DFT (r2SCAN) gives Pd$_4$Al (space group No. 87) a spin polarization of the current (negative for minority spin) of 0.00 %, a lowest intraband plasma frequency over all polarization directions of 4.26 eV, a largest principal value of the plasma frequency tensor of 4.79 eV, a ρ × λ of 13.8 10⁻¹⁶ Ω m², a ρλ along the best axis of 12.9 10⁻¹⁶ Ω m² and a worst-axis ρλ product of 15.8 10⁻¹⁶ Ω m².
DFT (r2SCAN) predicts that FeSiB (space group No. 12) has a compression modulus of 213 GPa.
DFT (r2SCAN) gives MgPt5P (space group P4/mmm) an atomic volume of 15.2 A^3/atom.
hybrid DFT (HSE06) predicts that Hf$_4$CuN$_2$ (space group No. 63) has a phonon mean free path at 50% cumulative lattice thermal conductivity at 300 K (BTE, HSE06) of 51.3 nm and a four-phonon scattering fraction for heat-carrying phonons at 300 K (BTE, HSE06) of 5.9 %.
DFT (r2SCAN) gives In3S4 (space group Fd-3m) a r.m.s. velocity on the Fermi surface of 6.01 10⁵ m/s, an intraband plasma frequency for a-axis polarisation of 3.55 eV, an intraband plasma frequency for b-axis polarisation of 3.55 eV and an unscreened plasma frequency along c of 3.55 eV.
hybrid DFT (HSE06) gives Sr$_4$Hf$_3$TiO$_{12}$ (space group No. 2) a calculated band gap including spin-orbit coupling of 4.33 eV.
DFT (r2SCAN) gives Zn$_5$Te$_4$Se (space group No. 156) a shear elastic modulus of 25 GPa and an elastic modulus (E) of 65 GPa.
DD-RSH-CAM with spin-orbit coupling gives CuBeGaSe$_3$ (space group No. 8) a calculated VBM–CBM gap of 2.32 eV.
r²SCAN+U predicts that KGdCuO$_3$ (space group No. 71) has a compression modulus of 91 GPa.
DFT (r2SCAN) gives MoRu$_2$ (space group No. 63) a formation energy from the elements of 0.04 eV/atom.
hybrid DFT (HSE06) gives CaCo2O4 (space group Pnma) (temperature: 300) a HSE06 lattice thermal conductivity κ$_{lat}$ in the c direction at 300 K from the phonon Boltzmann equation of 19.24 W m⁻¹ K⁻¹.
DFT (r2SCAN) predicts that the (110) surface of Co2Al3 (space group I4/mmm) has a surface energy per unit area of 1.84 J/m².